First-principles data

According to PBEsol Born charges, the cell's unreacted O-H bonds (4, held in place) around the step Hf-O-H* + SiCl4 → Hf-O-SiCl3* + HCl (earlier: HfCl4 binds at O-H and loses Cl as HCl, then H2O replaces the grafted group's Cl with OH, releasing HCl (three times)) on α-cristobalite SiO₂(101) slab bearing 4.9 single silanols (≡Si-OH) per square nanometer of surface (1.6 nm² per periodic cell) (remark: not checked against measurements; the product may have lower forms; rough, from few k-points) has a total integrated IR intensity of their stretching bands after the step (out-of-plane polarization) of 34 km/mol.

At the non-spin-polarized r²SCAN+rVV10//rev-vdW-DF2 in VASP level, the reaction PhEt* → cyclo[C(CHCH3)CHCHCHCHCH]* + H* on Ru(10-11) (PhEt: ethylbenzene) (remark: the same calculation in rev-vdW-DF2 missed its lab check; these minima needn't be the lowest) shows an intrinsic forward barrier from the minimum immediately before the transition state of 0.048 eV and a reverse reaction barrier, E_b,rev, from the minimum reached by downhill relaxation from the TS to the product side of 0.646 eV.

According to r²SCAN, a Ga atom (bonded to 4 O; 3.81 Å from the defect) at interstitial H (charge -1; as a hydroxyl; nearest metals Zn at 2.4 Å, In at 2.7 Å, In at 2.8 Å, Zn at 2.9 Å and In at 2.9 Å) in InGaZnO₄ in a low-density amorphous state at 4.75 g/cm³ (remark: such values missed their lab check; a learned potential made the glass; metals trap two of the electrons, and in HSE06 such forms are almost never as stable as charge +1; includes a lasting rearrangement of the glass) has a ⁷¹Ga NMR quadrupolar coupling parameter C_Q of 29.8 MHz and a quadrupolar asymmetry of 0.30.

According to rev-vdW-DF2, a single Cu adatom on Si(111), with one H on each top Si atom (remark: the same calculation in r2SCAN+rVV10 missed its lab check on metal adatoms; the adatom is metastable, as it's lower once it enters or rearranges the surface) has an atomic adsorption energy with respect to the isolated atom (negative means binding) of -1.091 eV.